rev-vdW-DF2//r²SCAN+rVV10 gives bis(cyclopentadienyl)dimethylhafnium adsorbed on a full inhibitor layer of butylphosphonic acid (bound by BuPO3H2 + OH* → PC4H10O3* + H2O; 3.4 per nm²) on a-SiO2 with an OH site density of 4.1 sites/nm² (1.45 nm² supercell) (remark: not checked against measurements; one patch of a glass that a learned potential made; the slab has a lower form) an adsorption energy of the intact molecule, negative when bound of -0.77 eV.